First-principles data

Q: What does HSE06 on r2SCAN geometries give for an In atom (bonded to 5 O at 2.02 to 2.56 Å) in non-crystalline In–Ga–Zn oxide with [In]:[Ga]:[Zn] = 1:4:1 (defect-free, quenched sample 1) (remark: such values missed their lab check, which had only other elements; a learned potential made the glass)?
A: The indium-115 quadrupolar coupling C_Q is 305 MHz.